Crystal  Space group  System  Functional  Remark  Result
BaPt2CuGa4 intermetallic  R-3m, No. 166  neutral Pt antisite on the Ga site (10-fold site), 32-atom simulation cell  DFT (r2SCAN)  -  average DOS within approximately ±0.4 eV of the Fermi level 0.372 states/eV per atom
TiFeAs  P-62m  -  BLYP  -  average DOS within approximately ±0.4 eV of the Fermi level 0.841 states/eV per atom
A15 niobium-tin  -  Hf-for-Nb substitution, 1 out of 24  r2SCAN+D3(BJ)-ATM+SOC  -  average DOS within approximately ±0.4 eV of the Fermi level 1.081 states/eV per atom
beta-Mn-type Mo3Al2C  -  Zn-for-Al substitution, 1 out of 16  r2SCAN+rVV10  doubtful: the cells may differ in a second way, such as a distortion that only some of them made, so their differences needn't come from the stated change  average DOS within approximately ±0.4 eV of the Fermi level 0.592 states/eV per atom
MgRh2Al intermetallic  P4/mmm, No. 123  -  DFT (PBEsol)  -  average DOS within approximately ±0.4 eV of the Fermi level 0.321 states/eV per atom
TaSn4S7Se3  P3m1, No. 156  In-for-Sn substitution (site 3 of 4), 1 out of 12  rVV10  -  average DOS within approximately ±0.4 eV of the Fermi level 0.265 states/eV per atom
lanthanum ruthenium telluride (La3RuTe2)  I4/mmm, No. 139  -  WC  -  average DOS within approximately ±0.4 eV of the Fermi level 0.496 states/eV per atom
MoAl4 intermetallic  P1, No. 1  Si-for-Al substitution (site 2 of 7), 1 out of 24  r2SCAN-L  -  average DOS within approximately ±0.4 eV of the Fermi level 0.298 states/eV per atom
Ca2MgIn3Zn8  P-4m2  -  DFT (PBEsol)  doubtful  average DOS within approximately ±0.4 eV of the Fermi level 0.382 states/eV per atom
ordered Ta0.5Nb2.5VC2  Pm, No. 6  neutral Ta antisite on the Nb site (site 1 of 5), 24-atom simulation cell  r2SCAN+D3(BJ)  -  average DOS within approximately ±0.4 eV of the Fermi level 0.411 states/eV per atom
beta-LiPb  Pm-3m  Ni substituting for Li, 25% Ni  DFT (PBEsol)  -  average DOS within approximately ±0.4 eV of the Fermi level 0.424 states/eV per atom
ScZnGe  P63/mmc  -  SOGGA  -  average DOS within approximately ±0.4 eV of the Fermi level 0.244 states/eV per atom
Ir4MgCd2Si  Amm2  -  DFT (r2SCAN)  -  average DOS within approximately ±0.4 eV of the Fermi level 0.370 states/eV per atom; ΔE_mix vs. I4/mmm Ir4Cd3Si and I4/mmm Ir4Mg3Si -10.39 meV atom⁻¹
scandium manganese germanide (ScMnGe)  Pnma, No. 62  -  hybrid DFT (HSE06)  not the ground state  average DOS within approximately ±0.4 eV of the Fermi level 0.364 states/eV per atom; degree of spin polarisation around EF -67.12 %; largest atomic spin magnetic moment 4.189 Bohr magnetons
Hf2TiSe4Te2  -  neutral vacant Te site (next to 1 Hf and 2 Ti) in a sheet, 27-atom simulation cell  optB88-vdW  -  average DOS within approximately ±0.4 eV of the Fermi level 0.423 states/eV per atom
Ca5Zn2Al intermetallic  Fmmm, No. 69  Hg-for-Zn substitution, 1 out of 8  HISS+SOC  -  average DOS within approximately ±0.4 eV of the Fermi level 0.547 states/eV per atom
BaCaCuAl intermetallic  R3m, No. 160  Zn-for-Al substitution, 1 out of 7  OFR2  -  average DOS within approximately ±0.4 eV of the Fermi level 0.902 states/eV per atom
CaCuIn intermetallic  P31m, No. 157  neutral vacant Cu site (next to 3 Ca and 6 In), 27-atom simulation cell  r2SCAN-L  -  average DOS within approximately ±0.4 eV of the Fermi level 0.559 states/eV per atom
VIr7  Fm-3m  neutral Ir vacancy (next to 12 Ir), 32-atom cell  optB86b-vdW  -  average DOS within approximately ±0.4 eV of the Fermi level 0.835 states/eV per atom
scandium rhodium cobalt carbide (ScRh2CoC)  P4/mmm, No. 123  Cu-for-Rh substitution, 1 out of 12  vdW-DF3-opt2  -  average DOS within approximately ±0.4 eV of the Fermi level 0.452 states/eV per atom
titanium telluride (Ti2Te)  I4/mmm, No. 139  Zr-for-Ti substitution, 1 out of 18  DFT (r2SCAN)  -  average DOS within approximately ±0.4 eV of the Fermi level 0.813 states/eV per atom
Ru2CoNi3Al6 intermetallic  P4mm, No. 99  neutral Al antisite on the Ni site (next to 8 Al, 5 Ni and 1 Ru), 48-atom simulation cell  DFT (r2SCAN)  -  average DOS within approximately ±0.4 eV of the Fermi level 0.405 states/eV per atom
lanthanum rhodium nickel arsenide (La2Rh4NiAs3)  C222, No. 21  Ge-for-As substitution (4-fold site), 1 out of 9  DFT (r2SCAN)  -  average DOS within approximately ±0.4 eV of the Fermi level 0.701 states/eV per atom; degree of spin polarisation around EF -16.48 %; largest atomic spin magnetic moment 0.690 Bohr magnetons
TaW3SSe7  Pm, No. 6  neutral vacant Se site (site 2 of 7), 24-atom simulation cell  r2SCAN+rVV10  -  average DOS within approximately ±0.4 eV of the Fermi level 0.194 states/eV per atom